First-principles data

r2SCAN+D3(BJ) gives a sheet of Sb<sub>4</sub>S<sub>3</sub>Se<sub>3</sub> in Pmc2<sub>1</sub>, orthorhombic (N = 2 layers) a mean distance to the nearest neighbour of 2.577 Å, a height between the outermost atoms of 10.79 Å and a mean spacing of the layers of 5.832 Å.

DFT (r2SCAN) gives the (101) surface of Sr2La4Sn3O2 in I4/mmm (4.8 Å film) a mean distance to the nearest neighbour of 2.666 Å, a distance between the film's outermost nuclei of 3.734 Å and a shortest distance between two atoms of 2.287 Å.

DFT (r2SCAN) gives the (100) surface of La2Y2Ge2O in I4/mmm (4.5 Å film) a mean distance to the nearest neighbour of 2.673 Å, a distance between the film's outermost nuclei of 3.562 Å and a shortest distance between two atoms of 2.171 Å.

DFT (PBEsol) predicts that the (001) surface of CrRu2 in C2/m (12.0 Å film) has a mean distance to the nearest neighbour of 2.543 Å, a distance between the film's outermost nuclei of 10.32 Å and a shortest distance between two atoms of 2.500 Å.

DFT (PBEsol) predicts that BaFeSi<sub>3</sub> (100) in I4mm, tetragonal (8.5-Å-thick slab) has a mean distance to the nearest neighbour of 2.492 Å, a distance between the film's outermost nuclei of 6.908 Å and a shortest distance between two atoms of 2.223 Å.

DFT (r2SCAN) predicts that Mg<sub>2</sub>LaPd (010) in Cmcm, orthorhombic (10.4-Å-thick slab) has a mean distance to the nearest neighbour of 2.848 Å, a distance between the film's outermost nuclei of 9.073 Å and a shortest distance between two atoms of 2.767 Å.

hybrid DFT (HSE06) gives MoO<sub>2</sub> (110) in Fm-3m, cubic (8.7-Å-thick slab) a mean distance to the nearest neighbour of 2.051 Å, a distance between the film's outermost nuclei of 6.905 Å and a shortest distance between two atoms of 1.990 Å.

DFT (r2SCAN) gives SrMgAu<sub>2</sub>Ge<sub>2</sub> (11-20) in P-3m1, trigonal (8.9-Å-thick slab) a mean distance to the nearest neighbour of 2.714 Å, a distance between the film's outermost nuclei of 6.976 Å and a shortest distance between two atoms of 2.548 Å.

HSE06+D3 gives a sheet of ZrSnSe<sub>4</sub> in P2/c, monoclinic (N = 2 layers) a mean distance to the nearest neighbour of 2.647 Å, a height between the outermost atoms of 9.594 Å and a mean spacing of the layers of 6.419 Å.

DFT (r2SCAN) gives YSc<sub>2</sub>InN<sub>4</sub> (110) in Imma, orthorhombic (4.6-Å-thick slab) a mean distance to the nearest neighbour of 2.202 Å, a distance between the film's outermost nuclei of 2.519 Å and a shortest distance between two atoms of 2.119 Å.

DFT (r2SCAN) predicts that the (010) surface of BaPd2Al5 in Immm (11.0 Å film) has a mean distance to the nearest neighbour of 2.601 Å, a distance between the film's outermost nuclei of 9.721 Å and a shortest distance between two atoms of 2.350 Å.

DFT (r2SCAN) gives the (001) surface of ScIrO4 in P21/c (10.5 Å film) a mean distance to the nearest neighbour of 1.939 Å, a distance between the film's outermost nuclei of 9.604 Å and a shortest distance between two atoms of 1.828 Å.

hybrid DFT (HSE06) predicts that Cs<sub>2</sub>PbF<sub>6</sub> (11-20) in P-3m1, trigonal (12.8-Å-thick slab) has a mean distance to the nearest neighbour of 2.276 Å, a distance between the film's outermost nuclei of 12.28 Å and a shortest distance between two atoms of 2.030 Å.

DFT (r2SCAN) predicts that V<sub>11</sub>Ir (001) in Immm, orthorhombic (6.2-Å-thick slab) has a mean distance to the nearest neighbour of 2.529 Å, a distance between the film's outermost nuclei of 4.153 Å and a shortest distance between two atoms of 2.484 Å.

DFT (PBEsol) gives the (100) surface of LaCuCoP2 in I-4m2 (3.9 Å film) a mean distance to the nearest neighbour of 2.307 Å, a distance between the film's outermost nuclei of 4.795 Å and a shortest distance between two atoms of 2.147 Å.

DFT (r2SCAN) gives Ti<sub>2</sub>VIr<sub>3</sub> (110) in P4/mmm, tetragonal (8.0-Å-thick slab) a mean distance to the nearest neighbour of 2.592 Å, a distance between the film's outermost nuclei of 6.747 Å and a shortest distance between two atoms of 2.555 Å.

DFT (PBEsol) predicts that the (11-20) surface of Li2PbF6 in P-31m (10.1 Å film) has a mean distance to the nearest neighbour of 1.953 Å, a distance between the film's outermost nuclei of 9.374 Å and a shortest distance between two atoms of 1.709 Å.

DFT (r2SCAN) predicts that Si<sub>2</sub>CGe (100) in Fmm2, orthorhombic (7.0-Å-thick slab) has a mean distance to the nearest neighbour of 1.891 Å, a distance between the film's outermost nuclei of 5.916 Å and a shortest distance between two atoms of 1.788 Å.

DFT (r2SCAN) predicts that the (11-20) surface of CoPtNi2Si5 in P3m1 (5.6 Å film) has a mean distance to the nearest neighbour of 2.245 Å, a distance between the film's outermost nuclei of 4.008 Å and a shortest distance between two atoms of 2.094 Å.

DFT (r2SCAN) predicts that Ti<sub>2</sub>CrRh (110) in P4/mmm, tetragonal (10.6-Å-thick slab) has a mean distance to the nearest neighbour of 2.603 Å, a distance between the film's outermost nuclei of 8.726 Å and a shortest distance between two atoms of 2.557 Å.

DFT (r2SCAN) gives TiSiGe (001) in P2/c, monoclinic (8.4-Å-thick slab) a mean distance to the nearest neighbour of 2.482 Å, a distance between the film's outermost nuclei of 7.822 Å and a shortest distance between two atoms of 2.319 Å.

DFT (PBEsol) gives a (100) film of Pd<sub>4</sub>AgSn (slab thickness of about 8 Å, indexed in the ordered cell, Pd atoms nearest the surface replaced with Cu) a mean distance to the nearest neighbour of 2.597 Å, a height between the outermost atoms of 6.563 Å and a distance from a replaced site to the nearest atom of the rest of the film of 2.561 Å.

DFT (r2SCAN) predicts that Ta<sub>6</sub>Cr<sub>5</sub>Mn (001) in Immm, orthorhombic (13.0-Å-thick slab) has a mean distance to the nearest neighbour of 2.618 Å, a distance between the film's outermost nuclei of 10.77 Å and a shortest distance between two atoms of 2.591 Å.

r2SCAN+D3(BJ) gives a sheet of Hf<sub>2</sub>Zr<sub>2</sub>S<sub>5</sub>Te<sub>3</sub> in Pm, monoclinic (N = 3 layers) a mean distance to the nearest neighbour of 2.630 Å, a height between the outermost atoms of 16.86 Å and a mean spacing of the layers of 6.471 Å.

DFT (r2SCAN) gives the (110) surface of ZrRh5In4 in P4/mmm (4.6 Å film) a mean distance to the nearest neighbour of 2.703 Å, a distance between the film's outermost nuclei of 2.699 Å and a shortest distance between two atoms of 2.610 Å.

DFT (r2SCAN) predicts that the (010) surface of HfTiSiGe in P21/m (7.4 Å film) has a mean distance to the nearest neighbour of 2.541 Å, a distance between the film's outermost nuclei of 5.907 Å and a shortest distance between two atoms of 2.374 Å.

DFT (r2SCAN) predicts that the (11-20) surface of WRuNiSi3 in R3m (3.9 Å film) has a mean distance to the nearest neighbour of 2.293 Å, a distance between the film's outermost nuclei of 2.074 Å and a shortest distance between two atoms of 2.222 Å.

DFT (r2SCAN) predicts that GaAl<sub>3</sub>AsSb<sub>3</sub> (11-20) in P3m1, trigonal (4.3-Å-thick slab) has a mean distance to the nearest neighbour of 2.532 Å, a distance between the film's outermost nuclei of 2.791 Å and a shortest distance between two atoms of 2.389 Å.

DFT (PBEsol) gives a (11-20) film of La<sub>2</sub>Rh (t ≈ 8 Å, outermost La atoms replaced with Y) a mean distance to the nearest neighbour of 2.672 Å, a height between the outermost atoms of 6.028 Å and a distance from a replaced site to the nearest atom of the rest of the film of 2.653 Å.

DFT (r2SCAN) predicts that Y<sub>5</sub>Ir<sub>4</sub>In (110) in P4/mmm, tetragonal (4.7-Å-thick slab) has a mean distance to the nearest neighbour of 2.778 Å, a distance between the film's outermost nuclei of 2.568 Å and a shortest distance between two atoms of 2.723 Å.

DFT (r2SCAN) predicts that CoPt (001) in P4/nmm, tetragonal (14.4-Å-thick slab) has a mean distance to the nearest neighbour of 2.508 Å, a distance between the film's outermost nuclei of 12.00 Å and a shortest distance between two atoms of 2.404 Å.

DFT (r2SCAN) gives ZnSnBi<sub>2</sub> (110) in I-42d, tetragonal (4.6-Å-thick slab) a mean distance to the nearest neighbour of 2.759 Å, a distance between the film's outermost nuclei of 3.140 Å and a shortest distance between two atoms of 2.689 Å.